formula, space group, functional, remark, result
FeNiRh, I4mm, DFT (r2SCAN), -, unscreened plasma energy of free electrons 5.24 eV; least unscreened plasma energy over polarisations 5.13 eV; plasmonic quality −ε1/ε2 at 633 nm 0.22; sunlight absorbed by an opaque piece 36 %; daylight through a 10 nm film 16 %; width of hyperbolic range 0.00 eV
PtBa2, "Fm-3m, No. 225", DFT (r2SCAN), -, "electrons per atom (filled shells, Ba 5p) 6.0; band centre from the Fermi level (filled shells, Ba 5p) -14.27 eV; electrons per atom (filled shells, Pt 5d) 9.5; band centre from the Fermi level (filled shells, Pt 5d) -2.86 eV"
Al2AuPd2, "P4/mbm, No. 127", DFT (r2SCAN), "metallic, and in good metals electrons carry most of the heat", bulk over shear modulus 3.20; longitudinal sound speed 4.64 km/s; transverse sound speed 2.18 km/s; mean sound speed 2.45 km/s; Debye temperature 295 K; minimum lattice thermal conductivity 0.82 W/(m K)
PdCa2N, "Cmcm, No. 63", DFT (r2SCAN), -, elastic constant (C44) 18.0 GPa; elastic constant (C55) 29.1 GPa; elastic constant (C66) 33.7 GPa
PbCuHo, "P6_3/mmc, No. 194", DFT (r2SCAN), -, absorption of a small sphere in water (400 to 700 nm) 17 μm²/μm³; absorption of a small sphere in water (700 to 1350 nm) 4.3 μm²/μm³
Pd12InSn3, P4/mmm, DFT (r2SCAN), -, mean interband ε2 from 800 to 2500 nm 38
AgPSe2, "P2_12_12_1, No. 19", r2SCAN+rVV10, -, formation energy -0.03 eV per atom
Ba2La2NiTe2O12, R-3, r2SCAN+U, -, formation energy -2.51 eV per atom